DFT results

* YScNi₂Si₄ (Amm2): r²SCAN elastic constant (C11) 234 GPa, elastic constant (C12) 70.4 GPa, elastic constant (C13) 124 GPa, elastic constant (C22) 194 GPa, elastic constant (C23) 101 GPa, elastic constant (C33) 211 GPa
* Heusler ErPd₂In: r²SCAN elastic constant (C11) 156 GPa, elastic constant (C12) 102 GPa, elastic constant (C44) 49.1 GPa
* Ca₂TaN₃ (Cmc2₁): r²SCAN elastic constant (C11) 172 GPa, elastic constant (C12) 99.6 GPa, elastic constant (C13) 68.0 GPa, elastic constant (C22) 178 GPa, elastic constant (C23) 81.9 GPa, elastic constant (C33) 90.1 GPa
* Sr7Y6SeF30 (R-3): r²SCAN elastic constant (C11) 166 GPa, elastic constant (C12) 65.5 GPa, elastic constant (C13) 55.2 GPa, elastic constant (C33) 160 GPa, elastic constant (C44) 41.8 GPa, elastic constant (C14) -5.2 GPa
* SrEuH₂Cl₂ (P4mm): r²SCAN elastic constant (C11) 83.0 GPa, elastic constant (C12) 23.6 GPa, elastic constant (C13) 30.6 GPa, elastic constant (C33) 62.1 GPa, elastic constant (C44) 30.1 GPa, elastic constant (C66) 32.6 GPa
* Li₃GaGeO₅ (Pna2₁): r²SCAN elastic constant (C44) 51.5 GPa, elastic constant (C55) 46.3 GPa, elastic constant (C66) 45.1 GPa
* Y₄Ru₂Ag (R-3m): r²SCAN elastic constant (C11) 118 GPa, elastic constant (C12) 65.8 GPa, elastic constant (C13) 70.6 GPa, elastic constant (C33) 114 GPa, elastic constant (C44) 41.4 GPa, elastic constant (C14) 14.1 GPa
* Pd₅Pt (Cmmm): r²SCAN elastic constant (C44) 82.5 GPa, elastic constant (C55) 84.2 GPa, elastic constant (C66) 81.3 GPa
* In₂SnS₄ (Cmcm): r²SCAN elastic constant (C11) 124 GPa, elastic constant (C12) 42.2 GPa, elastic constant (C13) 46.2 GPa, elastic constant (C22) 101 GPa, elastic constant (C23) 47.5 GPa, elastic constant (C33) 92.4 GPa
* CeMoBO6 (P21/c): r2SCAN+U elastic constant (C11) 168 GPa, elastic constant (C12) 37.5 GPa, elastic constant (C13) 67.5 GPa, elastic constant (C22) 136 GPa, elastic constant (C23) 73.1 GPa, elastic constant (C33) 166 GPa
* FeNiRhIr (Pmm2): r²SCAN elastic constant (C11) 386 GPa, elastic constant (C12) 218 GPa, elastic constant (C13) 111 GPa, elastic constant (C22) 320 GPa, elastic constant (C23) 207 GPa, elastic constant (C33) 416 GPa
* SrHg₂ (Imma): r²SCAN elastic constant (C11) 74.1 GPa, elastic constant (C12) 19.5 GPa, elastic constant (C13) 37.3 GPa, elastic constant (C22) 34.3 GPa, elastic constant (C23) 15.0 GPa, elastic constant (C33) 60.4 GPa